DFT results

surface-fluorinated monoclinic HfO2(-111) (F coverage: 18.3 atoms/nm²), reaction Hf(NMe2)2* + 2 F* → Hf vacancy + HfF2(NMe2)2(g) at a top Hf atom (originally bonded to 6 F; already out on the surface, 6.3 Å from its lattice site), rebuilt surface, 1.31 nm² simulation cell | rev-vdW-DF2//r2SCAN+rVV10 (remark: not checked against measurements; includes a rearrangement of the surface; the surface has many rebuilt forms, and lower ones may exist; the surface is metastable, as it has a lower form) | ΔE_des of the etch product: 2.30 eV
HfF4(-111), reaction Hf(OCH3)2* + 2 F* → Hf vacancy + HfF2(OCH3)2(g) at a top Hf atom (originally bonded to 6 F), surface area of 1.78 nm² per cell | rev-vdW-DF2//r2SCAN+rVV10 (remark: not checked against measurements; a state may be metastable) | ΔE_des of the etch product: 2.84 eV